Simulation summary

Al<sub>2</sub>As<sub>4</sub>In<sub>3</sub>N [Cm, No. 8]
functional: PBEsol
lattice constant a: 6.980 angstrom
lattice constant b: 4.028 angstrom
cell parameter along the c axis: 16.77 angstrom

BTaO4 [I41/amd], (100) surface, 9.3 Å film
functional: PET-MAD-S 1.6 (machine-learned potential)
surface energy: 1.47 J/m²

ScZnAlO4 [R3m]
functional: PBE
theoretical E<sub>gap</sub>: 3.42 eV

SSeW [R3m, No. 160], freestanding sheet, 1 layer thick
functional: LAK
remark: doubtful
conduction-band effective mass: 0.35 m₀

Li2BiSbO6 [R3]
functional: vdW-DF-cx
B<sub>0</sub>: 72 GPa

Hf2SnS6, neutral S vacancy (next to 3 Hf) in a sheet, 27-atom cell
functional: r2SCAN
separation of the outermost nuclei along the surface normal: 3.081 angstrom
mean outward displacement of first-shell atoms from the defect site: 0.320 angstrom
maximum host-atom displacement: 0.460 angstrom

BiSbSnTe<sub>4</sub> [R3m, No. 160], freestanding sheet, 2 monolayers
functional: r2SCAN+rVV10
remark: doubtful
conduction band minimum below the vacuum level: 4.36 eV

chromium silicon telluride [R-3, No. 148], freestanding sheet, 2 monolayers
functional: r2SCAN+D3(BJ)
ionization potential: 5.21 eV

anatase hafnium oxide (001), slab thickness = 5.3 Å
functional: PW91
ionization potential: 5.91 eV

zinc-blende aluminum nitride (110), slab thickness = 6.2 Å
functional: HSE06
ionization potential: 6.61 eV
measured: AlN (P63mc): ionisation energy 9.5 eV (air-exposed epitaxial film, unchanged after sputter and anneal, synchrotron ARUPS)

AlCoInNi [I4/mmm, No. 139]
functional: PET-OMat-S (machine-learned potential)
Voigt–Reuss–Hill shear modulus: 39.06 GPa
Young's modulus (Voigt–Reuss–Hill average): 107.2 GPa
maximum zone-centre vibrational frequency of the computational cell: 268.2 cm-1
mixing enthalpy with respect to P4/mmm CoNiIn<sub>2</sub> and P4/mmm CoNiAl<sub>2</sub>: 84.71 meV/atom
ν (Hill average): 0.372
polycrystalline longitudinal elastic wave velocity v<sub>l</sub>: 4.947 km s⁻¹

CHf<sub>2</sub>N [R-3m, No. 166]
functional: r2SCAN
density of states within about 0.4 eV of the Fermi energy: 0.218 states/eV per atom

Ru11Rh [Amm2], neutral H interstitial, 36-atom cell, Ru-rich
functional: PBEsol
formation energy: 0.12 eV

Pb<sub>2</sub>SeSnTe<sub>2</sub> (11-20) [P-3m1, No. 164], slab thickness = 4.4 Å
functional: PBEsol
conduction band minimum below the vacuum level: 3.58 eV

GaAl2Sb3 [P3m1]
functional: PBE
lattice constant a: 4.404 angstrom
cell parameter along the c axis: 10.78 angstrom

Ga<sub>2</sub>PSb (11-20) [P3m1, No. 156], slab thickness = 4.1 Å
functional: PBE
conduction band minimum below the vacuum level: 3.77 eV